PtNi2Fe3 (#156) by EAM (force field) -> cell volume per atom 11.5 Å^3/atom
WOS (Cmmm), +1% uniaxial strain along [100] by GGA-PBEsol -> cell volume per atom 14.2 Å^3/atom
HfPtSe2Te2 (#10), pressure: 3 GPa by GGA-PBEsol -> cell volume per atom 22.7 Å^3/atom
In2PAs (#31) by GGA-PBEsol -> cell volume per atom 26.8 Å^3/atom